DFT results

## PtNi4Al5 in P4/mmm
OFR2 results
formation energy: -0.7 eV/atom

## Ba3InO in Pm-3m, +3% biaxial strain in the (001) plane, other dimensions held
r2SCAN results
mean distance to the nearest neighbour: 3.026 Å
shortest distance from O to its first shell of neighbours: 2.753 Å
longest distance from O to its first shell of neighbours: 2.836 Å

## HfTi4Mn in C2/m, -2.4% biaxial strain in the (001) plane
MACE-MPA-0 (machine-learned potential) results
remark: without LO-TO splitting
highest zone-center phonon frequency: 232 cm-1

## PbCdBr2I2 in C2/m
evGW0@r2SCAN results
calculated smallest direct gap: 4.189 eV